Simulation summary

fluorinated monoclinic HfO2(-111), with 18.3 F per nm², after adding 3.1 HF per nm², one impact of a neutral 25 eV Ar atom, 0° incidence, line of flight 1.60 Å from F located 2.5 Å under the top and 0.76 Å from F located 3.6 Å under the top, surface temperature 0 K, depths relative to the host's highest atom, below positive / r2SCAN molecular dynamics (remark: the total energy wasn't well conserved; one trajectory, not a mean) / projectile kinetic energy at 36.8 fs 22.53 eV / projectile kinetic energy at 43 fs 17.24 eV / projectile kinetic energy at 48.4 fs 8.91 eV / projectile kinetic energy at 88.4 fs 2.50 eV / projectile kinetic energy at 185.9 fs 1.70 eV / projectile kinetic energy at 286.4 fs 2.10 eV
adsorbate-free MgO(100), one impact of a neutral 50 eV Ar atom, incident along the normal, aimed at a point 0.1 Å from the highest Mg atom, on a line that passes 0.10 Å from Mg at the top and 0.09 Å from O 2.1 Å below the top, slab at 0 K, depths below the host's highest atom, negative above it / r2SCAN molecular dynamics (remark: one trajectory, not a mean) / projectile kinetic energy at 28 fs 1.29 eV / projectile kinetic energy at 69.4 fs 0.65 eV / projectile kinetic energy at 112.9 fs 2.67 eV / projectile kinetic energy at 148.3 fs 3.17 eV / projectile kinetic energy at 165.2 fs 3.18 eV / projectile kinetic energy at 200.7 fs 3.09 eV